DFT results

HSE06 on r2SCAN geometries gives interstitial Ni at the As core of the Frank partial of vacancy type in GaAs (F-43m) (Burgers vector 1/3⟨111⟩, line along ⟨110⟩, fault plane (111), lowest core structure found, one defect per 16.0 Å of line) (remark: not checked against measurements; includes the potential of a charged line, which depends on the cell) a (+2/+1) transition level above the bulk valence band maximum for the defect at the dislocation core of 0.34 eV and a (+1/-2) transition level above the bulk valence band maximum for the defect at the dislocation core of 1.01 eV.

r2SCAN gives Ca_i at the core of the undissociated 60° dislocation in silicon (No. 227) (Burgers vector 1/2⟨110⟩, line along ⟨110⟩, glide plane (111), core structure: glide set, with a 5/7 ring and its core atoms paired along the line, one defect per 15.4 Å of line) (remark: not checked against measurements) a charge transition level ε(+2/+1) in the bulk, relative to the VBM of 0.57 eV.